WC (P-6m2), interstitial N atom (N_{i}), N takes a site of C and pushes that atom out, under 1 bar of N2, if no compound forms
functional: PBEsol on rescaled r²SCAN geometries
remark: not checked against measurements
log10 of the nitrogen solubility (atoms per host atom) at 100 °C: -56.0
log10 of the nitrogen solubility (atoms per host atom) at 400 °C: -33.2
log10 of the nitrogen solubility (atoms per host atom) at 800 °C: -22.7